Computed values

With DD-PBE0 on r²SCAN geometries, we obtain for an extra Li atom in amorphous WO3 (charge +1, Fermi level at mid-gap, mean over cells' lowest sites) (remark: not checked against measurements; a learned potential made the glass; the glass settled further in some cells) a solution energy (atomic Li reference) of -6.69 eV.